DFT results

HSE06 gives Cu3Au-type Pt3Cd ((001)-plane biaxial strain: -1.6%) a calculated bandgap energy of 0.0 eV.
PET-OMAD-S (machine-learned potential) predicts that velikite (Cu2HgSnS4) has an E_f of -0.3 eV atom⁻¹.